Calculated properties

Task: estimate the DFT-HSE06 result for NaInCr4S8 (F-43m).
Answer: calculated bandgap 1.75 eV